2×1 reconstruction of the clean Ge(001) surface, reaction H2O(g) → OH* + H* (dissociative adsorption; OH goes to the Sn atom and H to the Ge atom) at neighbouring atoms of two dimers in one row (bare Ge and bare Sn), 2.56 nm² surface cell
functional: r2SCAN+rVV10
transition-state interatomic distance of the O–Sn bond made in the reaction: 2.14 Å
transition-state interatomic distance of the H–Ge bond made in the reaction: 1.71 Å
TS bond length of the O–H bond that is cleaved: 1.47 Å
lower bound on the TS imaginary frequency: 1027 1/cm